Simulation summary

BaPdTeO6 (P312, trigonal) | r²SCAN (remark: signs depend on the cell's orientation) | piezoelectric stress coefficient (e14) -0.06 C/m² | piezoelectric stress coefficient (e22) -0.34 C/m²